First-principles data

Within r2SCAN, quasi-harmonic to first order, orthorhombic Zn2Au4Sc3 (space group Amm2, #38) is found to have a mean linear thermal expansion coefficient at 300 K from r2SCAN of 13.8 ppm/K, a r2SCAN average linear TEC in the range 300–1000 K of 14.3 ppm/K, a Grüneisen γ (300 K, r²SCAN) of 1.97 and an α_V B_T (300 K, r²SCAN) of 4.35 MPa/K.
Within r2SCAN, quasi-harmonic to first order, monoclinic Al3ScN4 (space group Cm, #8) is found to have a mean linear thermal expansion coefficient at 300 K from r2SCAN of 3.3 ppm/K, a r2SCAN average linear TEC in the range 300–1000 K of 5.1 ppm/K, a Grüneisen γ (300 K, r²SCAN) of 0.76 and an α_V B_T (300 K, r²SCAN) of 1.80 MPa/K.
InTaS2 (space group P-6m2) was studied in r2SCAN, quasi-harmonic to first order, where its mean linear thermal expansion coefficient at 300 K from r2SCAN equals 15.7 ppm/K, its r2SCAN average linear TEC in the range 300–1000 K equals 16.7 ppm/K, its Grüneisen γ (300 K, r²SCAN) equals 1.42 and its α_V B_T (300 K, r²SCAN) equals 2.54 MPa/K.
ilmenite-type SnCaO3 was studied in r2SCAN, quasi-harmonic to first order, where its mean linear thermal expansion coefficient at 300 K from r2SCAN equals 6.8 ppm/K, its r2SCAN average linear TEC in the range 300–1000 K equals 8.2 ppm/K, its Grüneisen γ (300 K, r²SCAN) equals 1.11, its α_V B_T (300 K, r²SCAN) equals 2.68 MPa/K, its axial thermal expansivity along a at T = 300 K from r²SCAN equals 5.5 ppm/K and its linear thermal expansion coefficient along the b axis at 300 K (r2SCAN) equals 5.5 ppm/K.
monoclinic RuNdCa2O6 (space group Pc, #7) was studied in r2SCAN+rVV10, quasi-harmonic to first order, where its mean linear thermal expansion coefficient at 300 K from r2SCAN equals 8.1 ppm/K, its r2SCAN average linear TEC in the range 300–1000 K equals 9.4 ppm/K, its Grüneisen γ (300 K, r²SCAN) equals 1.38 and its α_V B_T (300 K, r²SCAN) equals 3.51 MPa/K.
calcite-type GaBO3 was studied in r2SCAN, quasi-harmonic to first order, where its mean linear thermal expansion coefficient at 300 K from r2SCAN equals 6.0 ppm/K, its r2SCAN average linear TEC in the range 300–1000 K equals 7.6 ppm/K, its Grüneisen γ (300 K, r²SCAN) equals 1.25 and its α_V B_T (300 K, r²SCAN) equals 3.64 MPa/K.
cubic Co8Mn3Si5 (space group Pm-3m, #221) was studied in r2SCAN, quasi-harmonic to first order, where its mean linear thermal expansion coefficient at 300 K from r2SCAN equals 8.6 ppm/K, its r2SCAN average linear TEC in the range 300–1000 K equals 9.6 ppm/K, its Grüneisen γ (300 K, r²SCAN) equals 1.78 and its α_V B_T (300 K, r²SCAN) equals 5.95 MPa/K.
monoclinic Pd5Mg2 (space group C2/m, #12) was studied in r2SCAN, quasi-harmonic to first order, where its mean linear thermal expansion coefficient at 300 K from r2SCAN equals 13.7 ppm/K, its r2SCAN average linear TEC in the range 300–1000 K equals 14.2 ppm/K, its Grüneisen γ (300 K, r²SCAN) equals 2.10 and its α_V B_T (300 K, r²SCAN) equals 5.40 MPa/K.
Within r2SCAN+rVV10, quasi-harmonic to first order, cubic Ga8SbAs7 (space group F-43m, #216) is found to have a mean linear thermal expansion coefficient at 300 K from r2SCAN of 6.3 ppm/K, a r2SCAN average linear TEC in the range 300–1000 K of 6.8 ppm/K, a Grüneisen γ (300 K, r²SCAN) of 0.81 and an α_V B_T (300 K, r²SCAN) of 1.34 MPa/K.